Simulation summary

compound	space group	case	theory	remark	result
zincite (ZnO)	-	complex formed by an In-for-Zn substitution and a N-for-O substitution, charge 0, atom: Zn with 1 N at 1.93 Å and 3 O at 1.99 to 2.00 Å, 1.9 Å from the defect	r2SCAN ΔSCF	such values missed their lab check, which had only other elements	core-level Zn 2p binding-energy shift (relative to the perfect crystal) -0.43 eV; initial-state part of the Zn 2p shift (relative to the perfect crystal) -0.16 eV; final-state (screening) part of the Zn 2p shift (relative to the perfect crystal) -0.27 eV
Si vacancy close to the SiO2/4H-SiC interface, SiO2 covering both polar faces of the 4H-SiC	-	6.4 Å into the 4H-SiC from interface 2, the C face, (000-1), of 4H-SiC against SiO2, at a site bonded to 4 C, Fermi level at the VBM of 4H-SiC, against Si	DFT-r2SCAN	one site in one model; the defect moves or rebonds away from this site; a broken-symmetry spin state; not checked against measurements	formation energy (charge 0) 7.43 eV
amorphous phase of In-Ga-Zn-O with 1:3:6 cation stoichiometry	-	O atom (bonded to 2 Ga and 2 Zn; 3.30 Å from the defect) at an O vacancy (charge 0; the missing O was bonded to 1 Ga and 2 Zn; nearest metals Zn at 1.6 Å, Ga at 1.6 Å, Zn at 2.2 Å, Zn at 2.6 Å and Ga at 3.3 Å)	DFT-r2SCAN	not checked against measurements; a learned potential made the glass; with the core hole its sign may differ	initial-state O 1s binding-energy shift (relative to its element's mean in the defect-free film) 0.17 eV; initial-state O 1s binding-energy shift (relative to the same atom without the defect) 0.00 eV
gaseous hexachlorodisilane (Si2Cl6)	-	Cl atom (bonded to Si; one of 6 alike), in the isolated-molecule limit	RPBE ΔSCF on r2SCAN+rVV10 geometries	-	core-level Cl 2p3/2 binding energy (from the vacuum level, calibrated to one measured line) 206.33 eV; core-level Cl 2p3/2 binding-energy shift (relative to Cl bonded to H in gaseous HCl) -1.06 eV
gas-phase negative ion formation via e⁻ + B2Br4 → BBr2BBr⁻ + Br	-	parent molecule: diboron tetrabromide	r2SCAN-D4//ωB97X-D3(BJ)	not checked against measurements; a ground state's spin is unsure	thermochemical threshold energy at 0 K 2.26 eV
wurtzite GaN with Be on 8.33% of the cation sites and Si on 8.33% of the cation sites	-	stress-free, one quasi-random Ga40Be4Si4N48 cell	DFT (LDA)	not checked against measurements	electromechanical coupling kt² 1.2 %
amorphous HfO2 on an amorphous InGaZnO4 substrate	-	Ga atom (bonded to 5 O at 1.84 to 2.03 Å; 1.0 Å into the amorphous InGaZnO4 from the interface) in a stack	PBEsol ΔSCF on HSE06 geometries	atoms' shifts narrowly missed their lab check; one small model of the interface	core-level Ga 2p binding-energy shift (relative to the mean line inside the amorphous InGaZnO4) -0.50 eV; initial-state part of the Ga 2p shift (relative to the mean line inside the amorphous InGaZnO4) -0.57 eV; final-state (screening) part of the Ga 2p shift (relative to the mean line inside the amorphous InGaZnO4) 0.07 eV
bare Ru(0001)	-	band of the umbrella of CH3 bonded to N (mixed with the antisymmetric deformation of CH3 bonded to N; 7 modes per cell) at the reacting site after the step Hf(NMe2)4 → Hf(NMe2)3* + NMe2*, 1.0 nm² cell	rev-vdW-DF2	such values missed their lab check in r2SCAN+rVV10; the product may have lower forms	harmonic wavenumber (intensity-weighted mean) 1396 cm-1
gas-phase dissociative ionization e⁻ + acnac → CH3C(O)CHC(CH3)N⁺ (rearranged) + CH3 + 2 e⁻	-	parent molecule: the neutral radical of the 4-methylamino-3-penten-2-onato ligand	r2SCAN-D4//ωB97X-D3(BJ)	not checked against measurements	thermochemical threshold energy at 0 K 8.57 eV
polar orthorhombic (Pca21) Hf0.5Zr0.5O2 with Gd on 3.12% of the cation sites, Sc on 3.12% of the cation sites and compensating vacancies on 1.56% of the O sites	-	stress-free, one quasi-random Hf15Zr15GdScO63 cell, uniform polarization reversal with oxygen crossing the cation planes, through Pbcm	HSE06 on r2SCAN+rVV10 geometries	not checked against measurements	switching barrier 175.9 meV per formula unit
gaseous GeMe3	-	name: trimethylgermanium	PBE0-D3(BJ)//ωB97X-D3(BJ)	not checked against measurements	vertical ionization energy 7.27 eV; adiabatic ionization energy 6.27 eV; vertical electron affinity 0.43 eV; adiabatic electron affinity 1.10 eV; anion vertical detachment energy 1.63 eV
NiSi2	Fm-3m	C on Si's site	DFT-PBEsol	not checked against measurements	change in formation energy at a hydrostatic volume change of -1.5% -121 meV; change in formation energy at a hydrostatic volume change of +1.5% 116 meV; change in formation energy at -2% biaxial strain in the (001) plane -97 meV; change in formation energy at +2% biaxial strain in the (001) plane 93 meV; change in formation energy at -1% strain under uniaxial stress along [100] -12 meV; change in formation energy at +1% strain under uniaxial stress along [100] 14 meV